Computed values

At the DD-RSH-CAM level, interstitial H in orthorhombic strontium bismuth tantalum oxide (Cmc21) shows a d_min(H–O), q = +1 of 0.95 Å and a d_min(H–Ta), q = -1 of 1.83 Å. At the PBEsol level, the band of the antisymmetric C-H stretch of CH3 bonded to C (2 modes per cell) at the reacting site after the step O-H* + Si(nPr)(OMe)3 → O-Si(nPr)(OMe)2* + MeOH on amorphous SiO2 surface carrying 4.1 × 10¹⁴ OH/cm² (1.5 nm² per periodic cell) (remark: not checked against measurements; one small patch, and a learned potential made the glass; the product may have lower forms; rough, from few k-points) shows a sum of the two in-plane components of the infrared intensity per cell of 44 km/mol. At the a collision-limit estimate on ωB97M-V//PBE0-D3(BJ) level, the gas-phase reaction HfF2(OH)2 → HfF2(OH) + OH (remark: not checked against measurements) shows a log10 of the upper-bound first-order rate constant (s⁻¹) in the high-pressure limit at 200 °C of -43.3, a log10 of the upper-bound first-order rate constant (s⁻¹) in the high-pressure limit at 300 °C of -32.8 and a log10 of the upper-bound first-order rate constant (s⁻¹) in the high-pressure limit at 400 °C of -25.4. According to RPBE on rescaled rev-vdW-DF2 geometries, substitutional C at the Ir site 0.6 Å below the Si-terminated IrSi(011) surface (indexed with b < a < c, C off-site after relaxation) (remark: the same calculation in rev-vdW-DF2 missed its lab check on pure metals; reference state: a whole plane shifted sideways, so it may depend on the slab's size) has an energy of segregation from the corresponding site 3.5 Å deep to this site (negative if favorable) of -0.22 eV. According to PBE0-D3(BJ) on r2SCAN+rVV10 geometries, one Ne atom in amorphous hydrogenated silicon carbonitride (a-SiCN:H) containing 21 at.% hydrogen (Si46N32C26H28 model) (guest in the most stable position of one cell, its centre 2.54 Å from the nearest atom of the empty glass, nearest guest–host pair Ne–H at 2.55 Å) (remark: not checked against measurements; the glass is a bond-switching model) has a solution energy (relative to the free gas, negative if bound) of -0.10 eV. According to scalar-relativistic r2SCAN, an isolated system of one neutral phosphorus atom and one neutral ruthenium atom (different orbitals for different spins, lowest state found) has a spin-squared expectation value ⟨S²⟩ at 1.8 Å of 0.79 and a spin-squared expectation value ⟨S²⟩ at 2 Å of 3.82. At the r2SCAN+rVV10 level, an antipolar Pbca Hf0.5Zr0.5O2 (001) slab in vacuum (6 cation layers) (indices for lattice parameters 10.0, 5.2 and 5.1 Å, cation planes alternately Hf and Zr, ε_biaxial = +1.5%, pristine surfaces) (remark: not checked against measurements) shows a mean Bader charge of the cations in cation layer 1, counted inward from the surface and averaged over the two faces of 2.58 e, a mean Bader charge of the cations in cation layer 2, counted inward from the surface and averaged over the two faces of 2.66 e and a mean Bader charge of the cations in cation layer 3, counted inward from the surface and averaged over the two faces of 2.67 e. According to HSE06 on r2SCAN geometries, Ge:Ga (Fd-3m, [Ga] = 8.1×10²⁰ cm⁻³, 1.85% of Ge sites) (neutral dopants arranged periodically, fixed undoped r2SCAN cell, without spin-orbit interaction, Ec evaluated at L) (remark: not checked against measurements) has a band velocity renormalization v/v_undoped at the Fermi surface (corrected for Brillouin-zone folding) of 1.01, a spectral weight of the band crossing EF after unfolding of 96 %, a gallium admixture in the band at the Fermi energy of 3.5 % and a projection of the pristine host band onto the atom the dopant replaces, at the Fermi surface of 1.9 %. According to PBEsol (partly with r2SCAN force constants) + T-matrix and Boltzmann transport, a C-on-N substitution in β-trisilicon tetranitride (1 × 10²⁰ cm⁻³ uncharged defects at 2c N sites (on the C3 axis), each with 1 unpaired electron, orientation-averaged) (remark: the same calculation in r2SCAN missed its lab check; leaves out scattering by the defect's spin or reorientation; this method makes the pure crystal's conductivity far too high) has a thermal conductivity (lattice part, 200 K) of 236 W/m·K, a thermal conductivity (lattice part, 400 K) of 98.7 W/m·K and a thermal conductivity (lattice part, 600 K) of 61.2 W/m·K. At the r²SCAN level, SrGa2 (P6/mmm) (r2SCAN structure) shows a ρλ along the a axis at constant λ of 17.3 ×10⁻¹⁶ Ω m², a ρλ along the c axis at constant λ of 39.4 ×10⁻¹⁶ Ω m² and a resistivity × mean free path (constant MFP, based on direction-averaged conductivity) of 21.3 ×10⁻¹⁶ Ω m². At the LDA on r2SCAN+rVV10 geometries level, a shorted capacitor of polar (Pca21) Hf0.5Zr0.5O2 (001) between Mo(110) electrodes (8 cation planes thick, ordered alloy, bcc Mo strained to fit the film, abrupt single-domain model, polarization counted from cubic fluorite, with 1/2 H added for each outermost cation at its top interface, polarized toward the top interface) (remark: not checked against measurements; includes any change in the interface's reconstruction) shows an energy change from the stoichiometric interface (relative to H2 at 0 K, uncorrected) of -0.91 eV per H added. At the HSE06 level, W_Mo–V_Se complex in free-standing monolayer 2H-MoSe2 (remark: not checked against measurements) shows a formation energy when neutral (from bcc W, bcc Mo and solid Se) of 3.20 eV. According to r²SCAN, an O atom (bonded to 1 In and 2 Ga; 2.65 Å from the defect) at interstitial H (charge -1; as H on metal; nearest metals In at 1.8 Å, Ga at 2.3 Å, Ga at 2.7 Å, Zn at 2.8 Å and Zn at 3.0 Å) in amorphous 4:2:3 indium-gallium-zinc oxide (remark: such values missed their lab check; a learned potential made the glass; usually not the lowest form at this charge) has a ¹⁷O quadrupolar coupling constant C_Q of 6.54 MHz and an EFG tensor asymmetry of 0.20. According to LAK on r2SCAN geometries, a Zn atom (bonded to 3 O; to 4 O without the defect; 2.32 Å from the defect) at an O vacancy (charge 0; the missing O was bonded to 1 In, 1 Ga and 2 Zn; nearest metals Zn at 1.5 Å, Ga at 2.0 Å, Zn at 2.3 Å, In at 2.9 Å and Ga at 3.3 Å) in InGaZnO4 in the amorphous state (remark: such values missed their lab check; a learned potential made the glass) has a ⁶⁷Zn NMR quadrupolar coupling parameter C_Q of 50.7 MHz. According to r2SCAN-D4//ωB97X-D3(BJ), the gas-phase protolysis GeH4 + HI → GeH3I + H2 has a ΔH_rxn at 298 K of -65.6 kJ/mol. At the ωB97M-V//ωB97X-D3(BJ) level, the electron-induced loss of a singly charged hydrogen cation from gas-phase TiH2Cl2 leaving neutral TiHCl2 and 2 free electrons (remark: not checked against measurements; unsure, as CCSD(T) disagrees) shows a thermodynamic energy threshold E_thr at 0 K of 15.58 eV. According to ωB97M-V//ωB97X-D3(BJ), the dissociative attachment process e + MnO2Cl → Cl⁻ + MnO2 in the gas phase (remark: not checked against measurements; unsure, as CCSD(T) disagrees; a ground state's spin is unsure) has a thermodynamic energy threshold E_thr at 0 K of -0.47 eV. At the optB88-vdW//rev-vdW-DF2 level, CH3C(CH)CH2 surface species on a Mo3Si(110) slab with silicon termination (remark: the same calculation in rev-vdW-DF2 missed its lab check) shows a formation energy relative to CH4(g) and H2(g) of 3.11 eV. At the r2SCAN+rVV10 level, the reaction Si-O + HBr → Si-Br + H-O of one molecule with one Si-O bond in porous organosilica glass (SiCOH) with Me/Si = 2/3 (simulation cell: Si27C18O45H54) (product of attack on a representative 1.62 Å Si–O bond, attacked Si initially coordinated by 4 O, leaving O by 2 Si at 141° to that bond) (remark: the glass is a bond-switching model) shows a Si–O distance (attacked atom to leaving atom) of 3.84 Å, a d(Si–Br) between the attacked atom and the Br from the molecule of 2.21 Å, a distance d(Br–H) between the molecule's Br and the H being transferred of 3.03 Å and a distance d(O–H) between the leaving and transferred atoms of 0.97 Å. According to r2SCAN+rVV10, Sb_4 cluster on monolayer MoS2 (before reaction with the surface) (remark: this method missed its lab check) has an energy of the heaped or upright form less the flat-lying form of -1.63 eV. According to LAK on r2SCAN geometries, InGaZnO4 (R3m) with Hf on 25% of the In sites (3.1×10²¹ cm⁻³) (crystal with Ga and Zn in separate layers, periodic array of neutral dopants, at the undoped r2SCAN lattice, no spin-orbit coupling) (remark: not checked against measurements) has a mean energy of the Hf d level in the conduction band relative to the VBM of 5.43 eV, a Hf d-band minimum in the conduction band (relative to EV) of 4.44 eV, a highest energy of the Hf d manifold in the CB relative to the VB edge of 6.49 eV, a filling factor of the Hf d level inside the conduction band (CB) of 0.0 % and a proportion of the hafnium d level in the conduction band residing on hafnium of 51 %. According to PBEsol ΔSCF on HSE06 geometries, an O atom (bonded to 1 H at 0.96 Å and 1 Si at 1.61 Å with an angle of 124°; 3.3 Å into the amorphous SiO2 from the interface) in a stack of SiO2-covered Si(001) (model #2) (remark: atoms' shifts narrowly missed their lab check; one small model of the interface) has a core-level shift (CLS) of O 1s from its mean binding energy at interior sites of the amorphous SiO2 of -0.21 eV, an initial-state component of the oxygen 1s chemical shift from the mean peak position inside the amorphous SiO2 of -0.38 eV and a final-state contribution to the O 1s core-level shift relative to the mean line inside the amorphous SiO2 of 0.17 eV. At the HSE06 on r2SCAN geometries level, a Zn atom (bonded to 4 O; 3.20 Å from the defect) at interstitial H (charge -1; as H on metal; nearest metals Zn at 1.7 Å, In at 1.9 Å, In at 2.8 Å, Zn at 3.0 Å and Zn at 3.2 Å) in amorphous 3:1:2 indium-gallium-zinc oxide (remark: such values missed their lab check; a learned potential made the glass; usually not the lowest form at this charge; includes a lasting rearrangement of the glass; the sign means little, as η is near 1) shows a ⁶⁷Zn NMR quadrupolar coupling parameter C_Q of 15.2 MHz. At the r2SCAN+rVV10 level, an unsupported (001) thin film of I41/amd anatase TiO2 with a thickness of 6 metal-atom layers (2×2 cell, with 1 × (O replaced by 2 Cl) on each face per 57 Å² cell) (remark: not checked against measurements) shows an average bond length d_avg of surface O coordinated to 3 metal atoms of 1.95 Å and an average net atomic charge (Bader) of surface oxygen with 3 cation neighbors of -1.19 e.